Fr2CuAsBr6 (Fm-3m) / r2SCAN+rVV10 / calculated band gap: 0.33 eV
NaTbP4O12 (P21/c) / HSE06 (remark: 4f levels left out) / calculated band gap: 7.71 eV
LiBaPb2 (P21/m) / r2SCAN / calculated band gap: 0.00 eV
MgAs4 (P21/c) / HSE06 / calculated band gap: 0.67 eV
Cs3SbS4·H2O (P21/c) / r2SCAN+rVV10 / calculated band gap: 2.70 eV
Ca4NiO6 (R-3c) / GW (G₀W₀@r2SCAN) / calculated band gap: 3.21 eV
Sr3UO6 (P21/c) / HSE06 / calculated band gap: 4.13 eV
RbCuCl3 (C2/c) / HSE06 / calculated band gap: 2.68 eV
Cu3Cr(PO4)4 (Pm) / HSE06 / calculated band gap: 1.26 eV
C22H18O6 (C2) / HSE06 / calculated band gap: 3.21 eV
Ce4PAt5 (C2/m) / HSE06 / calculated band gap: 0.00 eV
Zr2CuAu3Al2 (P3m1) / r2SCAN / calculated band gap: 0.00 eV
K2Ba(CO3)2 (R-3m) / HSE06 / calculated band gap: 5.04 eV
Ca4ZnCoSi4O14 (P-4) / HSE06 / calculated band gap: 4.42 eV
KCu2MoCl8 (P-1) / HSE06 / calculated band gap: 0.68 eV
NiTcBr6 (P-31m) / r2SCAN+U+rVV10 / calculated band gap: 1.58 eV
Ca2AuZn5 (Cmcm) / r2SCAN / calculated band gap: 0.00 eV
RbNaSiS3 (P-1) / HSE06 / calculated band gap: 4.16 eV
CuSH (P21) / HSE06 / calculated band gap: 2.76 eV
AgNbS2 (P63/mmc) / r2SCAN / calculated band gap: 0.00 eV
CaMgO2 (Pmmn) / GW (G₀W₀@r2SCAN) / calculated band gap: 7.00 eV
K6H2ClF3 (C2/m) / r2SCAN / calculated band gap: 4.17 eV
BaAg2SnSe2S2 (C2) / HSE06 / calculated band gap: 1.09 eV
Fe2HBr6 (P-1) / HSE06 / calculated band gap: 2.09 eV
EuFe2Cl8 (P2/c) / r2SCAN+U+rVV10 / calculated band gap: 0.25 eV
Pb2CoTeO6 (R-3) / HSE06 / calculated band gap: 3.36 eV
ScMnRu (Imma) / r2SCAN / calculated band gap: 0.00 eV
Ba4SbAsBr2 (P2/m) / HSE06 / calculated band gap: 1.44 eV
Cs3Hg2Br7 (Cmmm) / HSE06 / calculated band gap: 0.71 eV
BaNiF6 (R-3m) / HSE06 / calculated band gap: 4.32 eV
Sr3WN3 (P63/m) / r2SCAN / calculated band gap: 0.00 eV
hexagonal Li3Sb (P63/mmc) / GW (G₀W₀@r2SCAN) / calculated band gap: 1.48 eV; vs measured: band gap 1.0 eV (α, Na3As type, thermal gap, approximate)